Sc4La2Ge3O2 (space group I4/mmm, #139), (101)-oriented surface, 12.6 Å thick layer
functional: hybrid DFT (HSE06)
work function Φ: 2.64 eV

Al3Co2Ti3 (space group P-62m, #189)
functional: WC
electronic DOS in a window of about ±0.4 eV centered on the Fermi energy: 0.623 states/eV per atom

Sr2SbSnAs (space group P-1, #2), neutral antimony vacancy defect (Vac_Sb), 30-site supercell, all Δμ = 0 relative to the elemental phases
functional: DFT (r2SCAN)
formation enthalpy: 1.66 eV

NiCaSi3 (space group I4mm, #107), neutral nickel vacancy defect (Vac_Ni), supercell size: 25 atoms
functional: DFT (PBEsol)
electronic DOS in a window of about ±0.4 eV centered on the Fermi energy: 0.304 states/eV per atom

ZnLi2SiS4 (space group I-4, #82), (100)-oriented surface, 13.8 Å thick layer
functional: HISS
theoretical bandgap energy: 4.43 eV
measured: bulk ZnLi2SiS4 (orthorhombic): band gap 3.9 eV

AlCoTi (space group Cmcm, #63)
functional: DFT (r2SCAN)
volume: 13.5 Å3/atom

Nb2W2Ge3Si5 (space group Pmm2), Bi substituting for Ge (site 2 of 3), 1 in 6
functional: vdW-DF-cx
remark: doubtful: it includes the strain energy of another functional's geometry
substitutional energy: 2.52 eV

Rb2SiH5F (space group I4mm, #107)
functional: DFT (PBEsol)
incompressibility: 19 GPa